Simulation summary

With r²SCAN, we obtain for the vacancy-P pair (V_Si–P_Si) in 4H-SiC (lowest-energy configuration for each charge state) (remark: not checked against measurements) a ΔV_rel (q = -2, E_F = E_V) of 1.5 Å3, a trace of the relaxation volume tensor for q = -2, E_F at the CBM of 0.8 Å3, a strain derivative of the defect formation energy, dE_f/dε, for biaxial tension in the (001) plane, q = -2, E_F at the VBM of 42 meV/%, a strain derivative of the defect formation energy for uniaxial stress along [100] (tensile strain positive), charge state -2, E_F at the VBM, minimum over defect orientations of -7 meV/% and an upper limit over orientations of the formation energy vs. tensile strain slope, uniaxial stress along [100], charge -2, Fermi energy at the valence band edge of 35 meV/%. With r²SCAN, we obtain for an O atom (bonded to 1 In and 3 Zn; 2.51 Å from the defect) at an O vacancy with one H 4.1 Å away (charge -1; as H on metal; the missing O was bonded to 1 In and 3 Zn; the metals nearest to the vacant site are In at 1.4 Å, Zn at 1.8 Å, Zn at 2.1 Å, Zn at 2.7 Å and Zn at 3.3 Å) in amorphous In-Zn oxide (In:Zn = 1:3) (remark: not checked against measurements; a learned potential made the glass; it may ionize in a larger cell; metals trap two of the electrons, and in HSE06 such forms are almost never as stable as charge +1; without the cell's charged background, about 0.2 eV higher per unit of positive charge; with the core hole its sign may differ) an initial-state ΔBE(O 1s) vs. the O mean in the defect-free film of -0.18 eV and an initial-state contribution to the O 1s binding energy shift, referenced to the same atom with no defect present of -0.48 eV.